Calculated properties

Crystal & Symmetry & Method & Volume [Å³ per atom] \\
\hline
orthorhombic Ni2BaP4 & Immm, No. 71 & r²SCAN & 17.6 \\
trigonal Ga8In9Cu18GdO36 & P-3m1, No. 164 & r²SCAN & 12.5 \\
triclinic W8Cr7CuSr16O48 & P-1, No. 2 & r2SCAN+U & 12.2 \\
MnCo2Ir6 & Cmcm & r²SCAN & 13.4 \\